formula, case, method, remark, C_Q(²H) [MHz], η_Q
InGaZnO₄ in a low-density amorphous state at 5.53 g/cm³, "H atom (neighbours In at 1.91 Å (which has 5 O), In at 2.00 Å (4 O), In at 2.32 Å (4 O); nearest O at 2.38 and 2.46 Å) at an O vacancy holding two H (charge +2; as one H on metal and a hydroxyl; the missing O was bonded to 4 In; nearest metals In at 2.3 Å, In at 2.3 Å, In at 2.3 Å, In at 2.6 Å and Ga at 3.6 Å)", HSE06 on r²SCAN geometries, "such values missed their lab check, which had only other elements; a learned potential made the glass", 0.031, 0.54